Simulation summary

Sn3Ge5Se5Te3 (Pm), neutral Ge vacancy (site 1 of 5), 32-atom cell, from the pure elements by OFR2 (remark: doubtful: it includes the strain energy of another functional's geometry) => formation energy E_f 1.32 eV